Computed values

Within r²SCAN, an atomically thin sheet of Ta2BSe2 [R-3m, rhombohedral] (2-layer stack) (remark: doubtful) is found to have a work function Φ of 5.30 eV.
Within PBEsol, the (10-11) hexagonal zirconium monoxide surface [P-62m, hexagonal] (d_slab = 7.8 Å) is found to have a work function Φ of 3.26 eV.
Within PBEsol, the (110) IrRhAl2 surface [Fm-3m, cubic] (d_slab = 6.3 Å) is found to have a work function Φ of 4.98 eV.
The (010) surface of La6SbTe3S2 [C2/m] (6.5 Å film) was studied in HSE06, where its work function Φ equals 2.33 eV.
the (110) CaLaNiCu surface [Amm2, orthorhombic] (d_slab = 5.7 Å) was studied in PBEsol, where its work function Φ equals 2.52 eV.
The (10-10) surface of YPt2Ge [P63/mmc] (15.0 Å film) was studied in PBEsol, where its work function Φ equals 3.78 eV.
The (110) surface of Mg2Sc3Ni2 [Cmmm] (3.6 Å film) was studied in r²SCAN, where its work function Φ equals 3.58 eV.
Within PBEsol, the (001) Pt2Ni8Ga surface [C2/m, monoclinic] (d_slab = 10.9 Å) is found to have a work function Φ of 4.94 eV.
Within PBEsol, the (11-20) ZrAgAl surface [P63/mmc, hexagonal] (d_slab = 4.5 Å) is found to have a work function Φ of 4.42 eV.
Within LDA, the (100) BaIrGe surface [P4/nmm, tetragonal] (d_slab = 4.2 Å) is found to have a work function Φ of 2.22 eV.
Within HSE06, the (11-20) Ta3MoGa2C2 surface [P3m1, trigonal] (d_slab = 7.7 Å) is found to have a work function Φ of 3.94 eV.
the (110) Ta5Mo4Co surface [P4/mmm, tetragonal] (d_slab = 6.8 Å) was studied in PBEsol, where its work function Φ equals 4.77 eV.
Within r2SCAN+rVV10, the (110) FeNiZn2 surface [P4/mmm, tetragonal] (d_slab = 5.5 Å) is found to have a work function Φ of 4.54 eV.
the (100) YGe surface [Pnma, orthorhombic] (d_slab = 7.9 Å) was studied in r2SCAN+rVV10, where its work function Φ equals 2.58 eV.
Within HSE06, the (001) Au2CuSn4 surface [C2/m, monoclinic] (d_slab = 17.6 Å) is found to have a work function Φ of 4.37 eV.
Within PBEsol, the (010) surface of TiNbAl6 [C2/m] (7.6 Å film) is found to have a work function Φ of 4.41 eV.
Within vdW-DF3-opt2, the (010) InGa2N2As surface [Imm2, orthorhombic] (d_slab = 3.6 Å) is found to have a work function Φ of 3.79 eV.
A neutral S vacancy (next to 2 Mo and 1 Nb) in a sheet of NbW2Mo2S10 (30-atom cell) was studied in HSE06, where its work function Φ equals 5.86 eV.
Within HSE06, a (010)-oriented slab of FeCo2B (~10 Å thick, outermost Co replaced by Ni) (remark: doubtful) is found to have a work function Φ of 3.83 eV.
the (100) Pt2AuGa2 surface [P4/mbm, tetragonal] (d_slab = 3.7 Å) was studied in r²SCAN (remark: doubtful), where its work function Φ equals 4.83 eV.
the (100) RuCo2CuAl4 surface [I4/mmm, tetragonal] (d_slab = 5.9 Å) was studied in HSE03 (remark: doubtful), where its work function Φ equals 4.92 eV.
Within PBEsol, the (100) BaAl2Sn2 surface [P4/nmm, tetragonal] (d_slab = 10.1 Å) is found to have a work function Φ of 3.72 eV.
the (110) Pb3Sn3SeTe5 surface [P2/m, monoclinic] (d_slab = 3.9 Å) was studied in r²SCAN, where its work function Φ equals 4.18 eV.
the (010) PdNiSn4 surface [P21/c, monoclinic] (d_slab = 13.9 Å) was studied in HSE06, where its work function Φ equals 4.18 eV.
the (110) CoPt2Pd2 surface [I4/mmm, tetragonal] (d_slab = 7.6 Å) was studied in r²SCAN, where its work function Φ equals 5.13 eV.
Within AM05, the (311) surface of Rh3Ga [Pm-3m] (11.4 Å film) is found to have a work function Φ of 4.58 eV.
Within AM05, the (110) Y8Al surface [I4/mmm, tetragonal] (d_slab = 14.8 Å) is found to have a work function Φ of 2.16 eV.
A (100)-oriented slab of MnAu3 (~8 Å thick, outermost Au replaced by Ag) was studied in HSE06, where its work function Φ equals 4.15 eV.
the (010) Ba2AuCu surface [Amm2, orthorhombic] (d_slab = 9.1 Å) was studied in r²SCAN, where its work function Φ equals 2.67 eV.
Within PBEsol, the (100) Nb2Ir2In surface [P4/mbm, tetragonal] (d_slab = 11.5 Å) is found to have a work function Φ of 4.28 eV.
Within r2SCAN+SOC, the (100) AgCu9 surface [Cmmm, orthorhombic] (d_slab = 5.5 Å) (remark: doubtful: the k-mesh, or the interpolation on it, may be too coarse) is found to have a work function Φ of 4.53 eV.
Within HISS, a (100)-oriented slab of Ru5Rh (thickness ≈ 12 Å, indexed as {10-11} in the underlying hexagonal cell) is found to have a work function Φ of 5.14 eV.